RPBE gives orthorhombic molybdenum trioxide (MoO3) (space group Pna21) (+0.75% shear deformation between [001] and [010]) a conduction-band effective mass of 0.44 m₀.